cubic LiCu2Si(110) surface [Fm-3m, no. 225]
functional: DFT-r2SCAN
r2SCAN molecular adsorption energy of H2: -0.08 eV

monoclinic YZr4N4(31-2) surface [C2/m, no. 12]
functional: DFT-r2SCAN
r2SCAN molecular adsorption energy of H2: -0.16 eV

orthorhombic Nd3GeTe2(010) surface [Fddd, no. 70]
functional: DFT-r2SCAN
r2SCAN molecular adsorption energy of H2: -0.18 eV

BiScS3 [Pnma], (001) surface
functional: DFT-r2SCAN
r2SCAN molecular adsorption energy of H2: -0.06 eV

tetragonal NdMg12(100) surface [I4/mmm, no. 139]
functional: DFT-r2SCAN
r2SCAN molecular adsorption energy of H2: -0.22 eV

cubic La3SbI3(100) surface [I4_132, no. 214]
functional: DFT-r2SCAN
r2SCAN molecular adsorption energy of H2: -0.20 eV

tetragonal NdGaSi(112) surface [I4_1md, no. 109]
functional: DFT-r2SCAN
r2SCAN molecular adsorption energy of H2: -0.18 eV

monoclinic LaYO2(O2) [Cm, no. 8], (010) slab
functional: DFT-r2SCAN
r2SCAN molecular adsorption energy of H2: -0.12 eV

orthorhombic SrIrGa3(110) surface [Cmcm, no. 63]
functional: DFT-r2SCAN
r2SCAN molecular adsorption energy of H2: -0.09 eV

tetragonal PrAg8Al4(101) surface [I4/mmm, no. 139]
functional: DFT-r2SCAN
r2SCAN molecular adsorption energy of H2: -0.18 eV

orthorhombic ScMoGe(101) surface [Pnma, no. 62]
functional: DFT-r2SCAN
r2SCAN molecular adsorption energy of H2: -0.21 eV

rhombohedral Zr6AlO(3-2-12) surface [R-3, no. 148]
functional: DFT-r2SCAN
r2SCAN molecular adsorption energy of H2: -0.46 eV

orthorhombic Gd3GaO6(110) surface [Cmc2_1, no. 36]
functional: DFT-r2SCAN
r2SCAN molecular adsorption energy of H2: -0.13 eV

tetragonal Mg2HfIn3(001) surface [P4/mmm, no. 123]
functional: DFT-r2SCAN
r2SCAN molecular adsorption energy of H2: -0.10 eV

FeB-type ZrGe(110) surface
functional: DFT-r2SCAN
r2SCAN molecular adsorption energy of H2: -0.35 eV

Bi2SbSe [R-3m], (10-14) surface
functional: DFT-r2SCAN
r2SCAN molecular adsorption energy of H2: -0.09 eV

Ruddlesden–Popper Sr3Ti2O7(001) surface
functional: DFT-r2SCAN
r2SCAN molecular adsorption energy of H2: -0.08 eV

tetragonal Sc2TaCo5B2(201) surface [P4/mbm, no. 127]
functional: DFT-r2SCAN
r2SCAN molecular adsorption energy of H2: -0.13 eV

Zr7N8 [P-1], (-212) surface
functional: DFT-r2SCAN
r2SCAN molecular adsorption energy of H2: -0.13 eV

orthorhombic WNi2(110) surface [Immm, no. 71]
functional: DFT-r2SCAN
r2SCAN molecular adsorption energy of H2: -0.45 eV

orthorhombic Li2CuCoO4(110) surface [Imma, no. 74]
functional: DFT-r2SCAN
r2SCAN molecular adsorption energy of H2: -0.12 eV

tetragonal YBi2O4Br(001) surface [P4/mmm, no. 123]
functional: DFT-r2SCAN
r2SCAN molecular adsorption energy of H2: -0.09 eV

Zr3GeN [Cmcm], (130) surface
functional: DFT-r2SCAN
r2SCAN molecular adsorption energy of H2: -0.36 eV

tetragonal Sr2NbO4(101) surface [I4/mmm, no. 139]
functional: DFT-r2SCAN
r2SCAN molecular adsorption energy of H2: -0.10 eV